First-principles data

1. hexagonal wurtzite AlN(0001) slab between the O-terminated (101) surfaces of two IrO2 electrodes shorted together, 8 cation planes thick, rutile IrO2 strained to fit the film, single domain, at the interface that the polarization points away from: r2SCAN+rVV10 (remark: not checked against measurements; an electrode reconstructed; an interface reacted) areal density of N-N bonds 2.0 per nm², shortest length of N-N bonds 1.43 Å, mean length of N-N bonds 1.43 Å
2. wurtzite-phase AlN(0001) capacitor with RuO2-terminated SrRuO3(001) top and bottom electrodes shorted together, 8 cation planes thick, cubic perovskite SrRuO3 strained to fit the film, single domain, at the interface that the polarization points away from: r2SCAN+rVV10 (remark: not checked against measurements; an electrode reconstructed; an interface reacted) areal density of N-N bonds 1.3 per nm², shortest length of N-N bonds 1.39 Å, mean length of N-N bonds 1.39 Å